Task: estimate the HSE06 result for Al3Ga5N4P4 in R3m.
Answer: calculated gap between the highest occupied and lowest unoccupied levels 0.000 eV

As measured, bulk MoGe2 (phase not stated) has a band gap of 0 eV (metallic, no gap).
Task: estimate the PBEsol result for the (100) surface of C11b molybdenum digermanide (8.2 Å film).
Answer: calculated band gap 0.0 eV